First-principles data

AgUP2 (space group I4/mmm)
functional: PET-OMat-S (machine-learned potential)
remark: without LO-TO splitting
highest Γ-point phonon frequency: 337 cm^-1

Pd3NiTe6 (space group R3m)
functional: PBEsol
electronic DOS in a window of about ±0.2 eV centered on the Fermi energy: 0.432 states/eV per atom

SnPu3 (space group P4mm)
functional: r2SCAN
electronic DOS in a window of about ±0.4 eV centered on the Fermi energy: 1.742 states/eV per atom
largest on-site spin moment: 5.434 μ_B

RhMn (space group Pm-3m)
functional: PBEsol
electronic DOS in a window of about ±0.4 eV centered on the Fermi energy: 0.785 states/eV per atom
spin polarisation of the electronic states near the Fermi level: 70.13 %
largest on-site spin moment: 3.432 μ_B
lab value: RhMn (tetragonal CuAu (L1_0) type, P4/mmm): ordered moment 2.3 μB (for Mn, 77 K, neutron diffraction)

lead tetragermanate (space group C2), +2.4% [100] uniaxial strain
functional: OFR2
calculated direct band gap: 3.874 eV

alpha-titanium, -0.5% isotropic strain within the (11-20) plane
functional: r2SCAN-L
electronic DOS in a window of about ±0.2 eV centered on the Fermi energy: 1.045 states/eV per atom
mean carrier speed at the Fermi energy: 2.719 10⁵ m/s
E(ε) − E(0): 0.805 meV per atom
mean biaxial stress (tension positive): -0.973 GPa

Ti3FePdNi3 (space group P4mm), on the lattice of Mn3FePdNi3
functional: HSE06
calculated band gap: 0.00 eV

MgHg3STe3 (space group R3m)
functional: r2SCAN
mean atomic volume: 32.7 Å3/atom

MnNiO2F2 (space group Cmmm)
functional: r2SCAN+rVV10
remark: not the ground state
calculated band gap: 0.00 eV

orthorhombic zinc silicon nitride
functional: mBJ
hole effective mass (harmonic mean over directions): 1.351 mₑ

PbPdMgLi (space group F-43m)
functional: vdW-DF3-opt1
ΔHf: -0.45 eV per atom

chalcopyrite lithium selenogallate
functional: HSE06
remark: doubtful: it includes the strain energy of another functional's geometry
ΔHf: -1.05 eV per atom

Ga3In4N6Sb (space group R3m)
functional: SevenNet-l3i5 (machine-learned potential)
C44: 19.63 GPa
Poisson's ratio νH in the Hill approximation: 0.365
longitudinal sound velocity vl (polycrystalline): 4.707 km/s
aggregate shear-wave velocity VS: 2.170 km/s
Debye temperature from elastic constants: 287.4 K

K2NiF4-type NiLa2O4, +1% isotropic strain within the (001) plane
functional: PBEsol
magnetic moment per atom: 0.08 μB per atom

RuTaSi (space group Pnma)
functional: LDA
electronic DOS in a window of about ±0.4 eV centered on the Fermi energy: 0.612 states/eV per atom

LaFCl2 (space group R3m)
functional: HSE06+D3
remark: doubtful: two programs disagree under rev-vdW-DF2
calculated direct band gap: 6.197 eV